{"formula": "orthorhombic Ag4 S4 Sb1", "sg": "Cmcm", "xc": "r²SCAN", "DOS at E_F with SOC [per eV per atom]": 0.17}
{"formula": "Hg2ReF6", "sg": "P-31m", "xc": "r²SCAN+rVV10", "DOS at E_F with SOC [per eV per atom]": 0.35}
{"formula": "tetragonal Ir1 O4 Sr2", "sg": "I4/mmm", "xc": "r²SCAN", "DOS at E_F with SOC [per eV per atom]": 0.36}
{"formula": "monoclinic Ag1 In1 Sn3", "sg": "C2/m", "xc": "r²SCAN", "DOS at E_F with SOC [per eV per atom]": 0.42}
{"formula": "orthorhombic Ge1 Pd1 Pt6", "sg": "Fmmm", "xc": "r²SCAN", "DOS at E_F with SOC [per eV per atom]": 1.09}
{"formula": "monoclinic Ag3 Br6 F2 Pt1", "sg": "C2/m", "xc": "r²SCAN+rVV10", "DOS at E_F with SOC [per eV per atom]": 0.40}
{"formula": "trigonal C2 Sc3 Te2 Y1", "sg": "P3m1", "xc": "r²SCAN", "DOS at E_F with SOC [per eV per atom]": 0.19}
{"formula": "orthorhombic Ce3 In1 Pd1 Pt2 Sn2", "sg": "Amm2", "xc": "r²SCAN", "DOS at E_F with SOC [per eV per atom]": 0.81}